compound  case  method  remark  electron-impact total ionization cross section (TICS) at 10 eV [Å²]  electron-impact total ionization cross section (TICS) at 12 eV [Å²]  electron-impact total ionization cross section (TICS) at 15 eV [Å²]  electron-impact total ionization cross section (TICS) at 20 eV [Å²]  electron-impact total ionization cross section (TICS) at 30 eV [Å²]  electron-impact total ionization cross section (TICS) at 50 eV [Å²]
gaseous SiF2(NMe2)  name: (dimethylamido)difluorosilicon  binary-encounter-Bethe (BEB) theory on Hartree-Fock orbitals with an ωB97M-V threshold  not checked against measurements  0.186  0.494  1.08  2.89  6.55  10.1
gaseous AlHI2  name: hydridodiiodoaluminium  binary-encounter-Bethe (BEB) theory on Hartree-Fock orbitals with an ωB97M-V threshold  not checked against measurements  0.0609  1.20  3.95  7.69  11.6  13.7
gaseous TeMe(SH)  name: methyl(sulfanyl)tellurium  binary-encounter-Bethe (BEB) theory on Hartree-Fock orbitals with an ωB97M-V threshold  not checked against measurements  0.573  1.62  3.47  6.38  9.95  12.2
gaseous MoI3  name: molybdenum triiodide  binary-encounter-Bethe (BEB) theory on Hartree-Fock orbitals with an ωB97M-V threshold  not checked against measurements; its ionization threshold is unsure; Hartree-Fock's electronic state may differ from DFT's  0.584  2.17  6.05  11.2  16.7  19.8
gaseous BBr3(OMe2)  name: tribromo(dimethyl ether)boron  binary-encounter-Bethe (BEB) theory on Hartree-Fock orbitals with an ωB97M-V threshold  not checked against measurements  0.0952  1.20  3.98  8.61  14.9  19.7
gaseous GeH2Cl  name: chlorogermyl radical  binary-encounter-Bethe (BEB) theory on Hartree-Fock orbitals with an ωB97M-V threshold  not checked against measurements  0.140  0.400  1.38  3.31  5.74  7.37
gaseous GeMe3(NH2)  name: aminotrimethylgermane  binary-encounter-Bethe (BEB) theory on Hartree-Fock orbitals with an ωB97M-V threshold  not checked against measurements  0.135  0.560  1.76  5.19  10.1  14.0
gaseous Si(CH2Ph)F3  name: (benzyl)trifluorosilane  binary-encounter-Bethe (BEB) theory on Hartree-Fock orbitals with an ωB97M-V threshold  not checked against measurements  0.262  0.960  2.14  5.17  11.1  16.8
gaseous CaI2  name: calcium diiodide  binary-encounter-Bethe (BEB) theory on Hartree-Fock orbitals with an ωB97M-V threshold  not checked against measurements  0.399  2.78  6.20  10.0  13.7  15.1
gaseous SiBr3I  name: tribromoiodosilane  binary-encounter-Bethe (BEB) theory on Hartree-Fock orbitals with an ωB97M-V threshold  not checked against measurements  0.0282  0.924  3.97  9.06  14.9  18.8
gaseous SiCpCl2  name: dichloro(cyclopentadienyl)silicon  binary-encounter-Bethe (BEB) theory on Hartree-Fock orbitals with an ωB97M-V threshold  not checked against measurements  0.416  1.13  2.97  7.26  13.5  18.5
gaseous TeHPh  name: hydrido(phenyl)tellurium  binary-encounter-Bethe (BEB) theory on Hartree-Fock orbitals with an ωB97M-V threshold  not checked against measurements  0.805  2.21  4.51  8.35  13.6  17.5
gaseous OsS  name: osmium monosulfide  binary-encounter-Bethe (BEB) theory on Hartree-Fock orbitals with an ωB97M-V threshold  not checked against measurements; Hartree-Fock's electronic state may differ from DFT's  0.280  1.33  2.90  5.23  7.86  9.50
gaseous PH2(OH)  name: hydroxyphosphine  binary-encounter-Bethe (BEB) theory on Hartree-Fock orbitals with an ωB97M-V threshold  not checked against measurements  0.00215  0.336  0.939  2.13  3.97  5.47
gaseous SnCl3(OPh)  name: trichloro(phenoxo)tin  binary-encounter-Bethe (BEB) theory on Hartree-Fock orbitals with an ωB97M-V threshold  not checked against measurements  0.291  0.981  2.91  8.26  16.2  23.1
gaseous GeMe3(vinyl)  name: trimethyl(vinyl)germane  binary-encounter-Bethe (BEB) theory on Hartree-Fock orbitals with an ωB97M-V threshold  not checked against measurements  0.0666  0.631  2.15  6.08  11.7  16.2
gaseous TiH2Cl  name: chlorodihydridotitanium  binary-encounter-Bethe (BEB) theory on Hartree-Fock orbitals with an ωB97M-V threshold  not checked against measurements; Hartree-Fock's electronic state may differ from DFT's  0.156  0.524  1.69  3.77  6.16  7.77
gaseous Pd(CO)3  name: tricarbonylpalladium  binary-encounter-Bethe (BEB) theory on Hartree-Fock orbitals with an ωB97M-V threshold  not checked against measurements; Hartree-Fock's electronic state may differ from DFT's  0.187  0.666  1.69  3.60  7.58  11.4
gaseous SnMeCl  name: chloro(methyl)tin  binary-encounter-Bethe (BEB) theory on Hartree-Fock orbitals with an ωB97M-V threshold  not checked against measurements  0.299  0.819  2.32  5.00  8.23  10.4
gaseous RhCl(CO)  name: carbonylchlororhodium  binary-encounter-Bethe (BEB) theory on Hartree-Fock orbitals with an ωB97M-V threshold  not checked against measurements; Hartree-Fock's electronic state may differ from DFT's; a ground state's spin is unsure  0.0418  0.560  1.84  4.03  7.28  10.0
gaseous BBrI  name: bromoiodoboron  binary-encounter-Bethe (BEB) theory on Hartree-Fock orbitals with an ωB97M-V threshold  not checked against measurements  0.285  0.978  2.79  5.62  8.84  10.8
gaseous CoMe(CO)2  name: dicarbonyl(methyl)cobalt  binary-encounter-Bethe (BEB) theory on Hartree-Fock orbitals with an ωB97M-V threshold  not checked against measurements; its ionization threshold is unsure; Hartree-Fock's electronic state may differ from DFT's  0.174  0.554  1.27  2.93  6.16  9.33
gaseous SiFClI  name: chlorofluoroiodosilyl radical  binary-encounter-Bethe (BEB) theory on Hartree-Fock orbitals with an ωB97M-V threshold  not checked against measurements  0.140  0.718  2.24  4.89  8.40  11.0
gaseous SnCl2(NCMe)  name: (acetonitrile)dichlorotin  binary-encounter-Bethe (BEB) theory on Hartree-Fock orbitals with an ωB97M-V threshold  not checked against measurements  0.0968  0.588  2.57  6.25  11.3  15.3
gaseous BBr3(SMe2)  name: tribromo(dimethyl sulfide)boron  binary-encounter-Bethe (BEB) theory on Hartree-Fock orbitals with an ωB97M-V threshold  not checked against measurements  0.0923  1.28  4.33  9.64  16.7  21.9
gaseous VO(OMe)2  name: dimethoxooxovanadium  binary-encounter-Bethe (BEB) theory on Hartree-Fock orbitals with an ωB97M-V threshold  not checked against measurements; its ionization threshold is unsure; Hartree-Fock's electronic state may differ from DFT's  0.173  0.425  1.30  3.64  7.67  11.5
gaseous WO  name: tungsten monoxide  binary-encounter-Bethe (BEB) theory on Hartree-Fock orbitals with an ωB97M-V threshold  not checked against measurements; Hartree-Fock's electronic state may differ from DFT's; a ground state's spin is unsure  0.419  0.988  1.89  3.36  5.08  6.20
gaseous NMe2Pr  name: N,N-dimethylpropylamine  binary-encounter-Bethe (BEB) theory on Hartree-Fock orbitals with an ωB97M-V threshold  not checked against measurements  0.296  0.632  1.73  5.05  10.3  14.8
gaseous Mo(O)H  name: hydridooxomolybdenum  binary-encounter-Bethe (BEB) theory on Hartree-Fock orbitals with an ωB97M-V threshold  not checked against measurements; Hartree-Fock's electronic state may differ from DFT's  0.216  0.515  1.35  2.86  4.77  6.19
gaseous AlMe3(PH3)  name: trimethyl(phosphine)aluminium  binary-encounter-Bethe (BEB) theory on Hartree-Fock orbitals with an ωB97M-V threshold  not checked against measurements  0.294  1.13  2.94  7.30  12.9  17.0
gaseous Ir(OAc)3  name: tris(acetato)iridium  binary-encounter-Bethe (BEB) theory on Hartree-Fock orbitals with an ωB97M-V threshold  not checked against measurements; Hartree-Fock's electronic state may differ from DFT's  0.228  0.550  1.83  6.16  14.3  22.2
gaseous MoO2Cl  name: chlorodioxomolybdenum  binary-encounter-Bethe (BEB) theory on Hartree-Fock orbitals with an ωB97M-V threshold  not checked against measurements; Hartree-Fock's electronic state may differ from DFT's  0.0146  0.131  0.715  2.61  5.53  8.16